Computed values

Compound & Space group & System & Functional & Remark & Result \\
\hline
β-BiNbO$_{4}$ & - & Nb$_{i}$ & HSE06 & further charges may be stable & (5+/4+) level relative to the valence band maximum 2.49 eV; (5+/4+) level's depth below the conduction band minimum 1.36 eV; (4+/3+) level relative to the valence band maximum 2.70 eV; (4+/3+) level's depth below the conduction band minimum 1.15 eV; (3+/+) level relative to the valence band maximum 2.87 eV; (3+/+) level's depth below the conduction band minimum 0.97 eV \\
Ga$_{0.75}$B$_{0.25}$N & P6$_{3}$mc, no. 186 & random solid solution & r2SCAN & - & ⟨d$_{NN}$(Ga–N)⟩ 1.93 Å; ⟨d$_{NN}$(B–N)⟩ 1.67 Å \\
InGaZnO$_{4}$ & P2/m, no. 10 & (Hf$_{In}$–V$_{Ga}$) defect complex, ordered alloy phase & HSE06 & Hf_In–v_Ga(+3) can rearrange into a lower defect; the host may rearrange around Hf_In–v_Ga(+3); Hf_In–v_Ga can rearrange into a lower defect; the host may rearrange around v_Ga(0); v_Ga can rearrange into a lower defect & binding energy (isolated defects minus complex) for (Hf$_{In}$-V$_{Ga}$)$^{3+}$ formed from Hf$_{In}^{+}$ + V$_{Ga}^{0}$ + 2 h⁺ 1.27 eV \\
Sc4O & Cmce & neutral O vacancy, O-rich & r2SCAN & - & defect formation energy (no ionic relaxation) 6.50 eV; ΔM$_{tot}$ 0.0 Bohr magnetons \\